crystal; symmetry; case; functional; result
ordered Hf0.5Zr0.5N; #194; -; PET-OMat-S (machine-learned potential); "single-crystal elastic constant C44 161.1 GPa; ν_VRH 0.225; polycrystalline longitudinal sound velocity 6.591 km/s; aggregate shear-wave velocity VS 3.925 km/s; θD from the mean sound velocity 565.6 K"
LaCaCsCl6; #149; constrained to the CsCaLaBr6 lattice; HSE06; calculated minimum direct band gap 6.621 eV
CsKH2I4; I422; at 1 GPa; PBEsol; lowest Γ-point phonon frequency excluding acoustic modes (imaginary reported as negative) 14.32 cm^-1
MoW4Ta2; #166; -; PBEsol+DMFT; "maximum long-time d-shell magnetic moment in the paramagnetic phase 0.056 Bohr magnetons; max. instantaneous d moment 1.705 Bohr magnetons; quasiparticle mass enhancement 1/Z 1.011"